We ran scalar-relativistic PBE0 on an isolated pair of neutral Na and Sc atoms (lowest electronic state found, relative to the separate atoms) (remark: not checked against measurements) and found that its interaction energy (0.125 Å apart) is 11452.7 eV, its interaction energy (0.15 Å apart) is 8349.9 eV, its interaction energy (0.2 Å apart) is 4809.0 eV, its interaction energy (0.25 Å apart) is 3007.0 eV, its interaction energy (0.3 Å apart) is 2021.1 eV and its interaction energy (0.35 Å apart) is 1442.0 eV.
We ran r²SCAN+rVV10 on polar orthorhombic (Pca21) Hf0.5Zr0.5O2 with Ce on 6.25% of the cation sites (clamped to the polar phase's (111) plane at -1% biaxial strain, in its own lowest orientation, one quasi-random Hf15Zr15Ce2O64 cell) (remark: not checked against measurements) and found that its shortest edge of the pseudocubic cell is 5.054 Å, its middle edge of the pseudocubic cell is 5.080 Å and its longest edge of the pseudocubic cell is 5.241 Å.
We ran r²SCAN-D4//PBE0-D3(BJ) on the gas-phase reaction Al(CH3)2I → Al(CH2)I + CH4 (remark: not checked against measurements) and found that its reaction enthalpy at 298 K is 278.8 kJ/mol.
When an O atom (bonded to 3 Hf at 2.03 to 2.15 Å; 3.9 Å into the monoclinic HfO2(010) from the electrode's outer plane) in a stack of monoclinic-phase HfO2(010) capacitor with Mo(110) electrodes and 5.6 excess O atoms per nm² is calculated with r²SCAN ΔSCF (remark: atoms' shifts narrowly missed their lab check; one small model of the interface; the oxide's binding energies are probably too high), the core-level O 1s binding energy (from the Fermi level, calibrated to one measured line) is 530.68 eV.
When SiMe3Cl adsorbed on bare bixbyite Y2O3(111) (coverage 0.52 per nm², intact) is calculated with r²SCAN+rVV10 (remark: at best metastable, as a reacted form is lower in r2SCAN+rVV10), the shortest bond from adsorbate Cl to surface Y is 3.10 Å, the largest change in Si-Cl bond length on adsorption is 0.099 Å and the largest change in Si-C bond length on adsorption is -0.013 Å.
We ran harmonic transition-state theory on optB88-vdW//rev-vdW-DF2 on the reaction Ir(acac)3* → Ir(CH3C(O)CC(CH3)O)(acac)2* + H* on Ir(111) precovered with 1.2 acac per nm² (1.61 nm² cell, acac: acetylacetonate) (remark: the same calculation in rev-vdW-DF2 missed its lab check on clean surfaces' barriers; any barrier to entering the layer is left out; may be too fast, as any rise to the separated fragments isn't counted) and found that its log10 of the reaction probability per collision from the gas (300 °C, if the layer doesn't block it) is 0.0.
We ran DD-RSH-CAM on B_Te in rhombohedral Bi2Te3 in R-3m (on the 6c site with 3 Bi + 2 Te neighbours at a mean 3.36 Å) (remark: a further charge may be stable; a charge may not be stable; this method missed its lab check) and found that its highest stable charge is 3 e and its lowest stable charge is -2 e.
When Ru on Al's site in α-Al2O3 in R-3c (net spin 2 μB at charge -3 and 1 μB at charge -4, in a metastable form at charge -3) is calculated with HSE06 (remark: one charge is never the lowest (negative U); an unsure charge correction; such energies were too low in their lab check), the vertical photoionization energy (electron release from charge -4) is 3.26 eV and the vertical emission energy if radiative (hole capture at charge -4) is 4.85 eV.
When gaseous SnH2(NMe3) (name: dihydrido(trimethylamine)tin) is calculated with ωB97M-V//ωB97X-D3(BJ), the Sn 5p share of the extra electron's orbital in the fragmented anion is 100 % and the root-mean-square radius of the extra electron's orbital in the fragmented anion is 2.2 Å.
We ran RPBE//rev-vdW-DF2 on the reaction SiCl3OC(CH3)(CHC(CH3)(O))* → SiCl2OC(CH3)(CHC(CH3)(O))* + Cl* on Si-terminated NiSi2(111) and found that its energy of the transition state relative to the gas-phase reactant is 1.18 eV.
We ran r2SCAN on Cu migration by the vacancy mechanism in MoN in Pnma (on Mo's site, paired with a vacancy of Mo, axes b < c < a) (remark: not checked against measurements; the perfect host can distort, which makes this less sure; a structure wasn't relaxed in its final electronic state) and found that its solute-vacancy binding energy (positive if they attract) is 0.31 eV.
We ran optB88-vdW//r²SCAN+rVV10 on bis(ethylcyclopentadienyl)ruthenium adsorbed on a full inhibitor layer of acetic acid (bound by AcOH + OH* → C2H3O2* + H2O; 3.9 per nm²), less one molecule per cell, on amorphous Ta2O5 with 4.7 OH per nm² (1.27 nm² cell) (remark: not checked against measurements; includes a rearrangement of the surface; one patch of a glass that a learned potential made; the slab has a lower form) and found that its molecular adsorption energy (negative if bound) is -1.70 eV.
We ran PBEsol on wurtzite GaN with Gd on 16.7% of the cation sites ((0001) film at -1% biaxial strain, one quasi-random Ga40Gd8N48 cell, lowest unconstrained path found for polarization reversal in 48 formula units) (remark: not checked against measurements) and found that its switching barrier is 92.0 meV per formula unit.
When the reactant complex of the gas-phase reaction CoCp(CO) + HOSiH2OSiH2OH → CoH(OSiH2OSiH2OH)Cp(CO) (triplet; second reactant: a molecular model of a pair of neighbouring silanols; surface modeled: silica) is calculated with PW6B95-D3(BJ)//ωB97X-D3(BJ) (remark: not checked against measurements), the enthalpy at 298 K relative to the separated reactants is -50.8 kJ/mol.
When an O atom (bonded to 1 In and 2 Zn; 3.91 Å from the defect) at interstitial H (charge -1; as H on metal; nearest metals In at 1.8 Å, Ga at 1.9 Å, In at 2.8 Å, In at 3.0 Å and In at 3.2 Å) in amorphous InGaZnO_x (In/Ga/Zn molar ratio 3/1/1) is calculated with r2SCAN (remark: such values missed their lab check; a learned potential made the glass; usually not the lowest form at this charge), the quadrupole coupling C_Q of ¹⁷O is 3.51 MHz and the field-gradient asymmetry η is 0.14.
We ran r²SCAN + T-matrix and Boltzmann transport on a vacancy on O's site in wurtzite ZnO in P63mc (charge +2, no free-carrier scattering, 1e20 defects/cm³) (remark: this method missed its lab check on dopants that give free carriers; the defect's scattering is probably a little low; the longest shear waves are probably too slow; a lower structure may have been missed; this charge state may not be the stable one) and found that its mean phonon-defect scattering rate (0.5 THz) is 0.13 ns⁻¹ and its mean phonon-defect scattering rate (1 THz) is 1.8 ns⁻¹.